DFT results

monoclinic OsLi$_{5}$O$_{5}$ (C2/m) was studied in DFT-r2SCAN, where its per-atom electron population of the occupied Os(5d) states equals 5.3, its Os 5d-band center vs. VBM (occupied states) equals -4.46 eV, its per-atom electron population of the occupied O(2p) states equals 5.2 and its O 2p-band center vs. VBM (occupied states) equals -3.52 eV.
Within DFT-r2SCAN, B2 MgTl (Pm-3m) is found to have an abs. cross section per particle volume (small sphere in water, 400–700 nm) of 12 μm²/μm³ and an abs. cross section per particle volume (small sphere in water, 700–1350 nm) of 0.55 μm²/μm³.
Within r²SCAN+U, rhombohedral NiTi$_{3}$V$_{2}$P$_{6}$O$_{24}$ (R3) is found to have an opposite-spin valence band edge below the VBM of 1.85 eV and an absolute difference between majority- and minority-spin CBM energies of 0.13 eV.
Within DFT-r2SCAN, orthorhombic PdMgSr (Pnma) is found to have a mean net atomic charge of Sr from Bader analysis of 1.27 e, a mean net atomic charge of Mg from Bader analysis of 1.23 e and a mean net atomic charge of Pd from Bader analysis of -2.49 e.